crystal & space group & method & mean atomic volume [Å³/atom] \\
\hline
Hf2CdC & R-3m & r2SCAN+rVV10 & 17.2 \\